According to r²SCAN+rVV10//rev-vdW-DF2, the reaction CH3C(CH)C(CH)CH3* + O* → CH3C(C)C(CH)CH3* + OH* on the Ru(10-11) surface (remark: not checked against measurements) has a surface reaction energy ΔE, each adsorbate in its own cell of -0.09 eV.